Within bond-order (force field), Cd2TeSe in P-4m2 is found to have a ΔH_mix relative to CdTe (F-43m) and CdSe (F-43m) of 8.488 meV atom⁻¹.
Cd4Te3Se in P-43m was studied in bond-order (force field), where its ΔH_mix relative to CdTe (F-43m) and CdSe (F-43m) equals 9.449 meV atom⁻¹.